Calculated properties

dissociative electron ionisation of an isolated SbF2 molecule giving neutral SbF, F⁺ and 2 outgoing electrons was studied in ωB97M-V//ωB97X-D3(BJ) (remark: not checked against measurements), where its 0 K thermochemical threshold energy equals 21.93 eV. the reaction BCl3(OH2)(g) + e⁻ → BCl3(g) + H2O⁺(g) + 2e⁻ was studied in r2SCAN-D4//ωB97X-D3(BJ) (remark: not checked against measurements), where its 0 K thermochemical threshold energy equals 12.57 eV. Within ωB97M-V//ωB97X-D3(BJ), the gas-phase DEA reaction CFI3 + e⁻ → CI3 + F⁻ (remark: not checked against measurements) is found to have a 0 K thermochemical threshold energy of 0.94 eV. Within B2GP-PLYP-D3(BJ)//ωB97X-D3(BJ), the gas-phase dissociative electron attachment e⁻ + ZnEt(OH) → Zn(OH) + C2H5⁻ (remark: not checked against measurements) is found to have a 0 K thermochemical threshold energy of 3.26 eV. Within PBE0-D3(BJ)//ωB97X-D3(BJ), the gas-phase dissociative ionization e⁻ + MoBr2 → MoBr⁺ + Br + 2 e⁻ (remark: not checked against measurements) is found to have a 0 K thermochemical threshold energy of 11.37 eV. the gas-phase dissociative ionization e⁻ + GeMe3(OH) → GeMe3 + OH⁺ + 2 e⁻ was studied in CCSD(T)//ωB97X-D3(BJ) (remark: not checked against measurements), where its 0 K thermochemical threshold energy equals 17.56 eV. Within CCSD(T)//ωB97X-D3(BJ), the gas-phase dissociative electron attachment e⁻ + Li(allyl) → Li⁻ + allyl (remark: not checked against measurements) is found to have a 0 K thermochemical threshold energy of 1.54 eV. the gas-phase dissociative ionization e⁻ + HfEtCl3 → HfEtCl2⁺ (rearranged) + Cl + 2 e⁻ was studied in PBE0-D3(BJ)//ωB97X-D3(BJ) (remark: not checked against measurements), where its 0 K thermochemical threshold energy equals 12.08 eV. Within ωB97M-V//ωB97X-D3(BJ), the gas-phase dissociative electron attachment e⁻ + TaF(NH2) → Ta(NH2)⁻ + F (remark: not checked against measurements; a ground state's spin is unsure) is found to have a 0 K thermochemical threshold energy of 6.38 eV. Within ωB97M-V//ωB97X-D3(BJ), the electron-induced heterolytic cleavage PbH2 → PbH⁺ + H⁻ in the gas phase (remark: not checked against measurements) is found to have a 0 K thermochemical threshold energy of 8.65 eV. Within ωB97M-V//ωB97X-D3(BJ), the gas-phase dissociative electron attachment e⁻ + ZrCpBr3 → ZrCpBr2⁻ + Br (remark: not checked against measurements; a ground state's spin is unsure) is found to have a 0 K thermochemical threshold energy of 2.80 eV. the gas-phase ion-pair formation e⁻ + GaF3(SMe2) → GaF3⁻ + Me2S⁺ + e⁻ was studied in r2SCAN-D4//ωB97X-D3(BJ) (remark: not checked against measurements), where its 0 K thermochemical threshold energy equals 7.86 eV.